Calculated properties

crystal & symmetry & theory & remark & result & experimental value \\
\hline
BaCo2(AsO4)2 & R-3 & r²SCAN & the magnetic order is undecided & max. atomic moment 2.57 Bohr magnetons; saturation magnetization 0.41 T; energy of the lowest non-ferromagnetic order relative to the ferromagnetic state 0.0 meV per magnetic atom & ordered moment = 2.9 μB (single crystal, for Co, 4.2 K, helimagnetic, moments in (001) plane, neutron diffraction) \\
Zr2TaC2 & P3m1 & r²SCAN & the magnetic order is undecided & max. atomic moment 0.12 Bohr magnetons; saturation magnetization 0.10 T; absolute spin polarisation at the Fermi level 54 % & - \\
Fe$_{2}$Co$_{5}$Si & Pbam & r²SCAN & - & max. atomic moment 2.97 Bohr magnetons; saturation magnetization 1.75 T; absolute spin polarisation at the Fermi level 36 %; energy of the lowest non-ferromagnetic order relative to the ferromagnetic state 114 meV per magnetic atom & - \\
Mn$_{6}$Fe$_{7}$ & P$\bar{1}$ & r²SCAN & - & max. atomic moment 3.46 Bohr magnetons; saturation magnetization 0.00 T; absolute spin polarisation at the Fermi level 0.00 % & - \\